{"formula": "Na2RuNbO6", "sg": "P21/c", "xc": "r²SCAN+rVV10", "E_f [eV atom⁻¹]": -2.10}
{"formula": "wolframite-type FeVO4", "sg": "P2/c", "xc": "r2SCAN meta-GGA", "E_f [eV atom⁻¹]": -2.13, "lab value": "FeVO4 (P-1): formation enthalpy = -277.72 kcal/mol (298 K)"}
{"formula": "Pb3Tc4O12", "sg": "P4/mmm", "xc": "r2SCAN meta-GGA", "E_f [eV atom⁻¹]": -1.49}
{"formula": "Mn₃Nb₆O₁₁", "sg": "P-3m1, trigonal", "xc": "DFT (PBE)", "E_f [eV atom⁻¹]": -2.02}
{"formula": "lithium thioantimonate", "sg": "P3₁21, trigonal", "xc": "r2SCAN meta-GGA", "E_f [eV atom⁻¹]": -0.94}
{"formula": "Cs₂NaMnBr₆", "sg": "I4/mmm, tetragonal", "xc": "r²SCAN+U+rVV10", "E_f [eV atom⁻¹]": -1.58}
{"formula": "CsV₃Bi₄Se", "sg": "P6/mmm, hexagonal", "xc": "r2SCAN meta-GGA", "E_f [eV atom⁻¹]": -0.29}
{"formula": "RbLuSe₂", "sg": "P6₃/mmc, hexagonal", "xc": "r2SCAN meta-GGA", "E_f [eV atom⁻¹]": -1.93}
{"formula": "alpha-mercury sulfide", "xc": "r²SCAN+rVV10", "E_f [eV atom⁻¹]": -0.24, "lab value": "formation enthalpy = -58.2 kJ/mol (298 K, red form)"}
{"formula": "ZrNbN₃", "sg": "R3c, rhombohedral", "xc": "r2SCAN meta-GGA", "E_f [eV atom⁻¹]": -1.37}
{"formula": "wolframite-type scandium tantalate", "sg": "P2/c, monoclinic", "xc": "DFT (PBE)", "E_f [eV atom⁻¹]": -3.19}
{"formula": "Ba₄Sb₂S₉", "sg": "I-4, tetragonal", "xc": "r²SCAN+rVV10", "E_f [eV atom⁻¹]": -1.37}
{"formula": "Sr₃Co₂Te₂O₁₂", "sg": "P1, triclinic", "xc": "r²SCAN+rVV10", "E_f [eV atom⁻¹]": -1.91}
{"formula": "Li2V5F12", "sg": "P-3", "xc": "r²SCAN+rVV10", "E_f [eV atom⁻¹]": -3.01}
{"formula": "Li₂MgPd₂Ge", "sg": "P3m1, trigonal", "xc": "r2SCAN meta-GGA", "E_f [eV atom⁻¹]": -0.49}
{"formula": "BeNiI", "sg": "P4/nmm", "xc": "r²SCAN+rVV10", "E_f [eV atom⁻¹]": 0.20}
{"formula": "Fe3(PO4)2·8H2O", "sg": "C2/m", "xc": "r²SCAN+U+rVV10", "E_f [eV atom⁻¹]": -1.47}
{"formula": "Cs3Sn2O3Br", "sg": "P-3m1", "xc": "r²SCAN+rVV10", "E_f [eV atom⁻¹]": -1.71}
{"formula": "Ta2ReIr", "sg": "Fm-3m", "xc": "r2SCAN meta-GGA", "E_f [eV atom⁻¹]": -0.39}
{"formula": "sodium perrhenate", "sg": "Cmcm, orthorhombic", "xc": "r2SCAN meta-GGA", "E_f [eV atom⁻¹]": -1.95, "lab value": "NaReO4 (I41/a): formation enthalpy = -1057.1 kJ/mol (298 K)"}
{"formula": "BaBe(PO₄)F", "sg": "Cc, monoclinic", "xc": "r2SCAN meta-GGA", "E_f [eV atom⁻¹]": -3.18}
{"formula": "MgVO₂", "sg": "P-3m1, trigonal", "xc": "r²SCAN+rVV10", "E_f [eV atom⁻¹]": -2.64}
{"formula": "Gd4Mg3Au9", "sg": "Pm-3m", "xc": "DFT (PBE)", "E_f [eV atom⁻¹]": -0.73}
{"formula": "cesium lead fluoride", "sg": "P6₃/mmc, hexagonal", "xc": "HSE06 hybrid DFT", "E_f [eV atom⁻¹]": -2.40}